- clean Mo(110) compared with amorphous SiO$_{2}$ with an OH density of 4.1 nm⁻², initial uptake of Mo(CO)6 after the inhibitor CF3COOH (100 Pa; a layer with a one-molecule gap in each cell wherever it stays), precursor supplied at 10 Pa: transition-state theory on optB88-vdW//r2SCAN+rVV10 (no better than guessing on published processes) (remark: r2SCAN+rVV10 missed its lab check on sticking probabilities; first steps on ideal surfaces, not a film's selectivity; one patch of a glass that a learned potential made; the slab has a lower form; this approach missed its lab check on selectivity; uptake on Mo(110) is rough) log10 of the uptake rate ratio of Mo(110) to SiO$_{2}$ at 150 °C -2.6